Calculated properties

We ran r2SCAN on Pb8Zn(BO3)6 in R-3 and found that its volume is 15 Å³ per atom.
We ran r2SCAN on Ba2Mo2N5 in C2/m and found that its number of 5p electrons per barium atom in filled states is 5.9, its normalized first moment of the occupied Ba 5p projected density of states about E_F is -13.82 eV, its number of 4d electrons per molybdenum atom in filled states is 3.9, its normalized first moment of the occupied Mo 4d projected density of states about E_F is -5.09 eV, its number of 2p electrons per nitrogen atom in filled states is 4.1 and its normalized first moment of the occupied N 2p projected density of states about E_F is -4.08 eV.